DFT results

compound  space group  method  result
La1 N1 Si1 Tc1  No. 129  r2SCAN meta-GGA  ΔEf -1.07 eV atom⁻¹
Bi1 La6 Se3 Sn2  No. 12  r2SCAN+rVV10  mean Bader basin volume V_Bader of La 24.6 Å3; mean Bader basin volume V_Bader of Sn 43.5 Å3; mean Bader basin volume V_Bader of Bi 44.2 Å3; mean Bader basin volume V_Bader of Se 35.5 Å3
Cl10 Ni15 O34 Te12  No. 2  r2SCAN+U  ΔEf -1.18 eV atom⁻¹
La3N2Cl  P63/mmc  r2SCAN meta-GGA  La 5d PDOS per atom integrated over occupied states 1.7; barycentre of the filled part of the La 5d band referenced to the Fermi energy -2.65 eV; La 4f PDOS per atom integrated over occupied states 0.2; barycentre of the filled part of the La 4f band referenced to the Fermi energy -2.72 eV; N 2p PDOS per atom integrated over occupied states 3.9; barycentre of the filled part of the N 2p band referenced to the Fermi energy -3.32 eV
Cu2 Nb1 O24 P6 V3  No. 1  r2SCAN+U  mean Bader charge on copper atoms 1.09 e; mean Bader charge on niobium atoms 3.02 e; mean Bader charge on vanadium atoms 2.16 e; mean Bader charge on phosphorus atoms 3.90 e; mean Bader charge on oxygen atoms -1.46 e
Eu1 Os2 P2  No. 139  r2SCAN meta-GGA  rigidity modulus 60.0 GPa; Young's modulus (Y) 148 GPa; Poisson's coefficient ν 0.24; mass density 11.2 g/cm3; bulk modulus B 65.3 GPa; universal elastic anisotropy (AU) 3.5
Ba1 F6 Fe1  No. 166  r2SCAN+U  C_abs/V of a small sphere in water (400–700 nm) 6.3 μm²/μm³; C_abs/V of a small sphere in water (700–1350 nm) 1.2 μm²/μm³
Ca1 In8 Li4  No. 139  r2SCAN meta-GGA  unscreened Drude plasma frequency ħω_p 4.93 eV; minimum unscreened plasma energy over polarizations 4.28 eV; lowest plasmon excitation energy 11.32 eV; LSPR quality factor −ε′/ε″ (λ = 633 nm) 0.71; αs (opaque sample) 25 %; visible light transmittance of a 10 nm film 18 %